InN (indium nitride) (P4₂/mnm, tetragonal) by GW (G0W0 from HSE06) → calculated bandgap 0.70 eV [experiment: InN (wurtzite, P63mc): band gap = 0.7 eV (298 K, approximate)]
AuMgB₄ (P6/mmm, hexagonal), superlattice, 2/2 stacking by TM → formation energy from the elements 0.24 eV per atom
SnPt₄Sr₂GeSi₂ (P4̄m2, tetragonal), superlattice, 1/1 stacking by PET-MAD-S 1.6 (machine-learned potential) → formation energy from the elements -0.91 eV per atom
Hf2TaWSi2 (P21/m), 4 + 4 superlattice by r2SCAN → calculated density 12.72 g/cm³, average nearest-neighbor distance 2.607 angstrom, cell parameter a 8.296 angstrom, unit cell dimension b 3.536 angstrom, c lattice constant 13.85 angstrom, interaxial angle β in the conventional cell 90.08 degrees